DFT results

When the (11$\bar{2}$0) surface of InGaNSb [R3m] (7.8 Å film) is calculated with PBEsol (remark: doubtful: the gap is so narrow that the bands may be crossed or inverted), the computed smallest direct gap is 0.306 eV.
We ran optB88-vdW on the (11$\bar{2}$0) surface of Ga$_{4}$AlP$_{2}$As$_{3}$ [R3m] (3.9 Å film) and found that its ionization potential is 5.6 eV.
When a substitutional chlorine impurity at the oxygen site in sinoite (Si$_{2}$N$_{2}$O) (1 in 6) is calculated with HSE06@PBE, the computed widest gap near the Fermi level is 4.374 eV, the computed gap between filled and empty levels is 1.087 eV, the net spin moment of the cell is 1 μB and the largest spin moment on one atom is 0.166 μB.
When the (010) surface of SnSi$_{2}$Ge$_{3}$ [Imm2] (12.1 Å film, hydrogen-capped) is calculated with PBEsol, the electron affinity is 3.6 eV.
When the (100) surface of Ga$_{2}$InAsSb$_{2}$ [I$\bar{4}$m2] (8.3 Å film) is calculated with PBE+D3, the density of states within about 0.2 eV of the Fermi level is 0.452 states/eV per atom.
We ran PBE on the (111) surface of L12 HfAl$_{3}$ (7.0 Å film) (remark: doubtful: it includes the strain energy of another functional's geometry) and found that its surface energy is 1.1 J/m².
When a neutral tungsten-on-hafnium antisite defect in HfWN$_{2}$ [P$\bar{6}$m2] (36-atom cell) is calculated with PBE, the mean outward shift of the defect site's first shell of neighbours is -0.045 Å and the largest shift of a host atom is 0.052 Å.
When the (100) surface of Ga$_{2}$AlAsSb$_{2}$ [Imm2] (8.6 Å film) is calculated with PBE, the electron affinity is 4.2 eV.
We ran PET-MAD-S 1.6 (machine-learned potential) on In$_{2}$GaAl$_{3}$P$_{6}$ [Cm] and found that its longitudinal speed of sound in a polycrystal is 5.997 km/s, its transverse speed of sound in a polycrystal is 3.367 km/s and its elastic Debye temperature is 397.6 K.
When a neutral hafnium vacancy in B1 HfN (32-atom cell) is calculated with r2SCAN, the mean outward shift of the defect site's first shell of neighbours is 0.061 Å and the largest shift of a host atom is 0.061 Å.
When the neutral germanium self-interstitial in SnGeS$_{4}$ [P3m1] (24-atom cell) is calculated with PBE+D3(BJ) (remark: doubtful: the moment doesn't fit the electron count, so bands are partly filled on this k-mesh), the net spin moment of the cell is 0.507 μB and the largest spin moment on one atom is 0.066 μB.
When a substitutional copper impurity at the magnesium site (site 2 of 2) in Mg$_{6}$CdZnSe$_{8}$ [Cmmm] (1 in 12) is calculated with LDA, the computed gap between filled and empty levels is 0.000 eV.
We ran non-SCC DFTB+LJ (tight binding) on a sheet of C [Fmmm] (2 layers) and found that its computed band gap is 0.0 eV. In experiments on C (graphene), the band gap is 0.0 eV (monolayer, large-area graphene, zero-gap).
When a sheet of InGaSSe [R3m] (4 layers) is calculated with HSE03, the electron affinity is 4.5 eV.
We ran r2SCAN on a substitutional titanium impurity at the zirconium site in ZrReSi [P31m] (1 in 9) and found that its lattice constant a is 6.955 Å, its lattice constant c is 3.399 Å, its mean distance from the doped site to its 11 nearest neighbours is 2.822 Å and its change in volume per atom is -1.161 %.
We ran PBEsol on W$_{4}$Ni [Fmmm] and found that its density of states within about 0.4 eV of the Fermi level is 0.577 states/eV per atom.
We ran PBEsol on Fe$_{4}$Co$_{6}$AlGa [I4/mmm] and found that its net magnetic moment is 1.6 μB per atom.
When a 2D form of ZrSnSe$_{4}$ [P2/m] (2 layers) is calculated with PBE+D3(BJ), the cleavage energy is 0.4 J/m².
When the (11$\bar{2}$0) surface of wurtzite AlAs [P6$_{3}$mc] (4.0 Å film) is calculated with HSE06, the electron affinity is 3.4 eV. Experimentally, AlAs (zincblende, F-43m) has an electron affinity of 3.5 eV (298 K).
When C substituting for N (next to 2 In, 3 Sc and 1 Y) in YSc2InN4 [I-4m2] (1 in 16) is calculated with LDA (remark: doubtful), the net spin moment of the cell is 0.481 μB and the largest spin moment on one atom is 0.234 μB.
We ran PBEsol on a substitutional tin impurity at the silicon site in PdSi [P2$_{1}$3] (1 in 16) (remark: doubtful: it includes the strain energy of another functional's geometry) and found that its substitution energy is 0.4 eV.
When a neutral hydrogen vacancy in α-ScHO$_{2}$ [Pnma] (32-atom cell) is calculated with PBE, the net spin moment of the cell is 1 μB.
We ran PBEsol on a (110) film of NiFe (about 9 Å thick ({100} on the underlying cubic axes)) and found that its density of states within about 0.2 eV of the Fermi level is 0.860 states/eV per atom and its largest spin moment on one atom is 2.958 μB.
We ran LDA on the (11$\bar{2}$0) surface of MnHgSeTe [P3m1] (8.8 Å film) (remark: not the ground state) and found that its largest spin moment on one atom is 4.737 μB.
We ran MACE-MPA-0 (machine-learned potential) on a neutral H interstitial in GaAl5N6 [R3] (48-atom cell, from the pure elements) and found that its formation energy is 1.5 eV.
We ran PBE on the (010) surface of In3P2As [Imm2] (6.4 Å film) and found that its computed smallest direct gap is 0.928 eV.
When the (001) surface of pyrite-type OsS$_{2}$ [Pa$\bar{3}$] (8.5 Å film) is calculated with PBE, the mean distance to the nearest neighbour is 2.264 Å, the distance between the film's outermost nuclei is 6.920 Å and the shortest distance between two atoms is 2.220 Å.
When MgCoTi2O6 [R3] is calculated with rigid-ion Morse (force field), the transverse speed of sound in a polycrystal is 4.182 km/s and the elastic Debye temperature is 633.2 K.
When the (0001) surface of trigonal Te [P3$_{1}$21] (13.9 Å film) is calculated with LDA, the work function is 4.8 eV. In the lab, Te (A8, P3121) shows a work function of 4.76 eV (photoelectric).
We ran PBEsol on the (010) facet of Al₂GaInP₄ [Cm] (9.8 Å thin film) and found that its surface energy is 0.9 J/m².
We ran PBE on a substitutional lead impurity at the germanium site in WMoGeSi$_{3}$ [P4mm] (1 in 4) and found that its density of states within about 0.4 eV of the Fermi level is 0.202 states/eV per atom.
We ran HSEsol on the (11$\bar{2}$0) surface of Al$_{2}$PAs [R3m] (9.9 Å film) and found that its electron affinity is 4.5 eV.